formula & space group & case & functional & remark & result \\
\hline
a free-standing (0001) film of 2 cation layers cut from wurtzite (P63mc) AlN & - & 2×2 cell, with 3 × (OH⁻ added on the positive face and H⁺ added on the negative face) per 33 Å² cell & LDA on r²SCAN+rVV10 geometries & not checked against measurements; it may have no barrier to the lower form; rough, as the bare film leaves this phase; only metastable & adsorption energy ΔE_ads of H2O on the bare slab, normalized per pair of surface charges added (negative if stabilizing) -2.117 eV \\
SiO2 (α-cristobalite) (101) with 2.4 (CH3)3SiO– and 2.4 OH per nm² & - & one impact of a neutral 50 eV Ar atom, incident along the normal, on a line that passes 1.79 Å from H 0.4 Å above the top and 1.19 Å from H 0.1 Å below the top, slab at 0 K & r²SCAN molecular dynamics & one trajectory, not a mean & minimum projectile–C distance along the trajectory 2.38 Å; minimum projectile–H distance along the trajectory 1.68 Å; minimum projectile–O distance along the trajectory 1.58 Å; minimum projectile–Si distance along the trajectory 1.52 Å; maximum recoil energy E_r,max of Si slab atoms 5.40 eV; maximum recoil energy E_r,max of O slab atoms 14.44 eV \\
gas-phase proton-transfer reaction Ta(CH3)3Cl2 + CH3CH2OH → Ta(CH3CH2O)(CH3)3Cl + HCl & - & - & transition-state theory with Eckart tunneling on ωB97M-V//ωB97X-D3(BJ) & this method missed its lab check on rates & log10 of the ratio of reaction rate to collision rate at 100 °C in the high-pressure limit -8.1; log10 of the ratio of reaction rate to collision rate at 200 °C in the high-pressure limit -7.6; log10 of the ratio of reaction rate to collision rate at 300 °C in the high-pressure limit -7.2; log10 of the ratio of reaction rate to collision rate at 400 °C in the high-pressure limit -6.9 \\
H2Se on bare C54-phase TiSi2(001) & - & adsorbed as the whole molecule, 0.64 per square nanometre & r²SCAN+rVV10 in VASP & not checked against measurements; the thin slab distorts; the surface is metastable, as it has a lower form; at best metastable, as a reacted form is lower in r2SCAN+rVV10 & adsorption energy, defined as E(adsorbate/surface) − E(surface) − E(free adsorbate) -0.94 eV \\
vacuum-separated ZrO2 (111) slab containing 5 cation planes and constructed from the cubic structure (space group Fm-3m) & - & 2 O replaced by NH on each surface per 45 Å² cell & r²SCAN+rVV10 & not checked against measurements; the film left that phase as it relaxed, and what it became depends on the search & mean cation Bader charge Q_B in cation layer 1 from the surface, averaged over the upper and lower faces 2.63 e; mean cation Bader charge Q_B in cation layer 2 from the surface, averaged over the upper and lower faces 2.70 e; mean cation Bader charge Q_B in cation layer 3 from the surface, averaged over the upper and lower faces 2.69 e \\
amorphous In-Zn oxide (In:Zn = 1:2) & - & O atom (bonded to 2 In and 3 Zn; 2.84 Å from the defect) at an O vacancy (charge +2; the missing O was bonded to 2 In and 2 Zn; nearest metals In at 2.4 Å, Zn at 2.5 Å, Zn at 2.7 Å, In at 2.8 Å and Zn at 2.9 Å) & r2SCAN & such values missed their lab check; a learned potential made the glass; includes a lasting rearrangement of the glass & ¹⁷O C_Q 3.23 MHz; asymmetry parameter of the nuclear quadrupole interaction 0.83 \\
gaseous InMe2Et & - & name: ethyldimethylindium & binary-encounter-Bethe (BEB) theory on G0W0 levels//ωB97X-D3(BJ) & this method missed its lab check & σ_max (total electron-impact ionization) 17.7 Å² \\
4H-silicon carbide & No. 186 & Ta replacing Si (Ta_Si), 4H polytype, charge 0, spin 1/2, on the quasi-cubic site of Si, about C1 symmetry, nucleus: Si with 4 C at 1.85 to 1.89 Å, 3.15 Å from the atom with the most spin, mean of 2 alike & HSE06 & not fully relaxed & atomic spin population (Voronoi partitioning) 0.017 electrons; PAW-sphere s spin population of the atom 0.006 electrons; p-orbital spin population in the atom's PAW sphere 0.007 electrons \\
tungsten carbide & No. 187 & vanadium replacing W & r2SCAN & not checked against measurements & V impurity formation energy, referenced to bulk V and bulk W 0.07 eV \\
fluorinated α-Al2O3(0001), with 15.3 bridging F per nm², then modified (O replaced by 2 F: 0.7 per nm²) & - & recoil ejection of AlF from the surface, kick along the outward surface normal applied to AlF as a unit, bridging ligands included, 2 Al-O, 3 Al-F and 1 F-Al surface bonds, Al 3.50 Å beneath the topmost atom, 1.37 nm² supercell, T = 0 K & HSE06 on r²SCAN geometries & not checked against measurements & energy cost of removing a neutral AlF group with both fragment and surface held rigid 14.79 eV \\
isolated TiO2(101) slab of 6 cation layers cleaved from bulk anatase (I41/amd) & - & 1 Al (on Ti) + 1 H (interstitial) per 39 Å² 2×1 cell, clean faces, dopants in the first cation layer & PBEsol on r²SCAN+rVV10 geometries & the same calculation in r2SCAN+rVV10 missed its lab check & E_seg (referenced to the film center, negative if favorable) -0.320 eV per Al \\
Al(hfac)(CH3)2 adsorbed on Al/Cu-terminated θ-CuAl2(101) & - & hfac: hexafluoroacetylacetonate & detailed balance with unit sticking on rev-vdW-DF2 & this method missed its lab check on binding energies; some starts fell apart, so it may be short-lived & desorption rate constant at 200 °C, log10(k/s⁻¹) 1.8; desorption rate constant at 300 °C, log10(k/s⁻¹) 4.9; desorption rate constant at 400 °C, log10(k/s⁻¹) 7.2 \\